Calculated properties

[hybrid DFT (HSE06)] Al3Cu5Ni4 (space group P3m1): volume = 11.7 Å³/atom
[hybrid DFT (HSE06)] CrIr6Ru2 (space group C2/m), (001) in-plane biaxial strain of -0.8%: theoretical band gap = 0.00 eV